Computed values

compound, symmetry, method, incompressibility [GPa]
TiIr3Zn2, "Cmmm, no. 65", DFT (r2SCAN), 241
Zr3Rh4Si4, "Immm, no. 71", DFT (r2SCAN), 198
Mn2VO5, "C2/c, no. 15", r2SCAN+U, 113
CaLaNi4, F-43m, DFT (r2SCAN), 104